Within harmonic transition-state theory on rev-vdW-DF2, the reaction Mo(C6H6)(CO)* → Mo(CO)* + C6H6* on Mo(110) precovered with 8.0 O per nm² (1.12 nm² cell) (remark: this method missed its lab check on clean surfaces' barriers; the layer rearranges into a higher form than its reference, and a lower one may exist; the barrier may be too high, as the path starts above the reactants' lowest state; only an estimate, as no saddle converged) is found to have a decadic logarithm of the forward rate coefficient in s⁻¹ at 200 °C of -9.4, a decadic logarithm of the forward rate coefficient in s⁻¹ at 300 °C of -5.5, a decadic logarithm of the forward rate coefficient in s⁻¹ at 400 °C of -2.8 and a log10 of the reverse rate constant in s⁻¹ at 300 °C, per site at unit coverages of -0.8.
the elementary step CHOH* + * → CH* + OH* on Ru(101̄1) was studied in harmonic transition-state theory on RPBE//rev-vdW-DF2, where its decadic logarithm of the forward rate coefficient in s⁻¹ at 200 °C equals 9.3, its decadic logarithm of the forward rate coefficient in s⁻¹ at 300 °C equals 10.0, its decadic logarithm of the forward rate coefficient in s⁻¹ at 400 °C equals 10.4 and its log10 of the reverse rate constant in s⁻¹ at 300 °C, per site at unit coverages equals -4.5.
Within harmonic transition-state theory on RPBE//rev-vdW-DF2, the reaction NCCN* → 2 CN* on Rh(111) is found to have a decadic logarithm of the forward rate coefficient in s⁻¹ at 200 °C of 2.3, a decadic logarithm of the forward rate coefficient in s⁻¹ at 300 °C of 4.1, a decadic logarithm of the forward rate coefficient in s⁻¹ at 400 °C of 5.4 and a log10 of the reverse rate constant in s⁻¹ at 300 °C, per site at unit coverages of 0.5.
Within harmonic transition-state theory on RPBE//rev-vdW-DF2, the reaction Ir(EtCp)(cod)* → Ir(cyclo[CCH2CH2CHCHCH2CH2CH])(EtCp)* + H* on Ir(111) precovered with 5.6 NH per nm² (1.61 nm² cell, cod: 1,5-cyclooctadiene) (remark: the layer has a lower arrangement that the search missed; the layer rearranges into a higher form than its reference, and a lower one may exist; the search may have missed a lower arrangement of the layer; may be too fast, as any rise to the separated fragments isn't counted; the reactant is unbound in this method, so this means little) is found to have a decadic logarithm of the forward rate coefficient in s⁻¹ at 200 °C of -6.3, a decadic logarithm of the forward rate coefficient in s⁻¹ at 300 °C of -2.9 and a decadic logarithm of the forward rate coefficient in s⁻¹ at 400 °C of -0.5.